Calculated properties

Q: What does AM05 give for ZnGa6SiN8 (space group P-42m) (+1.2% shear strain between [110] and [001])?
A: The CBM effective mass is 0.19 m₀.